Simulation summary

* quartz (silicon dioxide) (space group No. 154), F_O–Sn_Si center, net spin 1 μB at charge 0 and 0 μB at charge -1, in a metastable form at charge 0: r²SCAN (remark: it has rearranged away from the named sites; such values missed their lab check) Franck–Condon energy EFC in final charge state 0, from the ground-state geometry of initial charge state -1 1.32 eV, Franck–Condon energy EFC in final charge state -1, from the ground-state geometry of initial charge state 0 1.50 eV
* 4H-carborundum, V_Si–H_i center, on the hexagonal site of Si, net spin 2 μB at charge -1 and 1 μB at charge -2, in a metastable form at charge -2: DD-r2SCAN (remark: the spin is unsure; such values missed their lab check) Franck–Condon energy EFC in final charge state -1, from the ground-state geometry of initial charge state -2 0.35 eV, S (q = -1, from the q = -2 geometry) 6.1, 1D effective phonon energy ħΩ, charge -1, -1/-2 CCD 49 meV, Franck–Condon energy EFC in final charge state -2, from the ground-state geometry of initial charge state -1 0.41 eV, S (q = -2, from the q = -1 geometry) 5.9, 1D effective phonon energy ħΩ, charge -2, -1/-2 CCD 62 meV
* cubic BAs (space group F-43m), Nb on B's site: DD-RSH-CAM (remark: unreliable, as a larger cell changes the relaxation energy greatly) lattice relaxation energy for electron capture by the +1 charge state 0.07 eV
* α-aluminium oxide, N_O, net spin 1 μB at charge 0 and 0 μB at charge -1: HISS (remark: such values missed their lab check) Franck–Condon energy EFC in final charge state 0, from the ground-state geometry of initial charge state -1 1.60 eV, S (q = 0, from the q = -1 geometry) 22, 1D effective phonon energy ħΩ, charge 0, 0/-1 CCD 66 meV, Franck–Condon energy EFC in final charge state -1, from the ground-state geometry of initial charge state 0 1.62 eV, S (q = -1, from the q = 0 geometry) 21, 1D effective phonon energy ħΩ, charge -1, 0/-1 CCD 69 meV
* gallium(III) nitride, Cd_Ga–Mg_Ga center, net spin 2 μB at charge 0 and 1 μB at charge -1: DD-r2SCAN (remark: from an extrapolated curve; such values missed their lab check) Franck–Condon energy EFC in final charge state 0, from the ground-state geometry of initial charge state -1 0.31 eV, S (q = 0, from the q = -1 geometry) 7.3
* zinc-blende InP (space group F-43m), Na on In's site, net spin 0 μB at charge 0 and 1 μB at charge -1: DD-r2SCAN (remark: the spin is unsure; from an extrapolated curve; such values missed their lab check) Franck–Condon energy EFC in final charge state 0, from the ground-state geometry of initial charge state -1 0.82 eV, Franck–Condon energy EFC in final charge state -1, from the ground-state geometry of initial charge state 0 1.84 eV
* InGaZnO4 (space group P2/m), vacancy of In next to interstitial H, with its cations ordered, on the In site with 6 O neighbours at a mean 2.19 Å, net spin 1 μB at charge -1 and 0 μB at charge -2: HISS (remark: such values missed their lab check) Franck–Condon energy EFC in final charge state -1, from the ground-state geometry of initial charge state -2 1.26 eV, S (q = -1, from the q = -2 geometry) 40, 1D effective phonon energy ħΩ, charge -1, -1/-2 CCD 28 meV, Franck–Condon energy EFC in final charge state -2, from the ground-state geometry of initial charge state -1 1.37 eV, S (q = -2, from the q = -1 geometry) 38, 1D effective phonon energy ħΩ, charge -2, -1/-2 CCD 33 meV
* β-gallia (space group No. 12), Se_O, on the O site with 4 Ga neighbours at a mean 2.01 Å, net spin 0 μB at charge +6 and 1 μB at charge +5: HSE (remark: it has rearranged away from the named sites; one charge is never the lowest (negative U); an unsure charge correction; such values missed their lab check) Franck–Condon energy EFC in final charge state +6, from the ground-state geometry of initial charge state +5 2.19 eV, S (q = +6, from the q = +5 geometry) 41, 1D effective phonon energy ħΩ, charge +6, +6/+5 CCD 50 meV, 1D effective phonon energy ħΩ, charge +5, +6/+5 CCD 32 meV